DFT results

compound & method & remark & result \\
\hline
Ge diffusion in bulk fcc Al & RPBE & the same calculation in r2SCAN missed its lab check & Qd, including any defect formation 1.14 eV \\
diffusion of Ge along the fcc Cu Σ5 (210)[001] symmetric tilt GB & DFT (r2SCAN) & this method missed its lab check & Ea along [001], with any defect formation energy included 0.97 eV; Ea along [1-20], with any defect formation energy included 1.06 eV; change in diffusion activation energy from bulk to boundary (direction of lowest activation energy) -0.78 eV; activation enthalpy of s·δ·Dgb relative to volume diffusion, lowest-energy direction -1.20 eV \\
Cu diffusion along the [1-100] symmetric tilt boundary with a (11-24) boundary plane in hcp Ru & RPBE & the same calculation in r2SCAN missed its lab check & Ea along [1-100], with any defect formation energy included 2.57 eV; Ea along [22-4-3], with any defect formation energy included 2.31 eV; change in diffusion activation energy from bulk to boundary (direction of lowest activation energy) -2.13 eV; activation enthalpy of s·δ·Dgb relative to volume diffusion, lowest-energy direction -2.72 eV \\
Cl diffusion along the Σ3 (111)[1-10] symmetric tilt grain boundary in bcc Mo & RPBE & the same calculation in r2SCAN missed its lab check & Ea along [1-10], with any defect formation energy included 1.40 eV; Ea along [11-2], with any defect formation energy included 1.42 eV; change in diffusion activation energy from bulk to boundary (direction of lowest activation energy) -1.59 eV; activation enthalpy of s·δ·Dgb relative to volume diffusion, lowest-energy direction -3.21 eV \\
bulk self-diffusion of rhodium & DFT-PBEsol & the same calculation in r2SCAN missed its lab check & Qd, including any defect formation 4.07 eV \\